formula & case & functional & remark & lower limit of log₁₀[r_uptake(H-terminated Si)/r_uptake(SiO2)] at 150 °C & lower limit of log₁₀[r_uptake(H-terminated Si)/r_uptake(SiO2)] at 250 °C & lower limit of log₁₀[r_uptake(H-terminated Si)/r_uptake(SiO2)] at 350 °C & log₁₀ of the H-terminated Si to SiO2 uptake-rate ratio at 150 °C (upper limit) & log₁₀ of the H-terminated Si to SiO2 uptake-rate ratio at 250 °C (upper limit) & log₁₀ of the H-terminated Si to SiO2 uptake-rate ratio at 350 °C (upper limit) \\
\hline
H-passivated Si(100)-2×1 surface (one H per dimer atom) relative to amorphous SiO2 with 4.1 OH groups per nm² & initial uptake of bis(ethylbenzene)molybdenum with no inhibitor, partial pressure of the precursor: 10 Pa & transition-state theory on rev-vdW-DF2//r2SCAN+rVV10 (no better than guessing on published processes) & this method missed its lab check on sticking probabilities; first steps on ideal surfaces, not a film's selectivity; one patch of a glass that a learned potential made; the limits are for a further step that takes 1 s or no time; the slab has a lower form; this approach missed its lab check on selectivity; uptake on H-terminated Si is rough; uptake on SiO2 is rough & -15.1 & -12.2 & -10.2 & -5.6 & -1.8 & 0.7 \\